Calculations on Rh2In2Sn (#127) with HSE12s yield a density of states N(E) averaged over approximately E_F ± 0.4 eV of 0.322 states/eV per atom.
With DFT (PBEsol), we obtain for Cl substituting for S in Ta14AuS2 (R-3) (1 in 4) a density of states N(E) averaged over approximately E_F ± 0.4 eV of 0.692 states/eV per atom.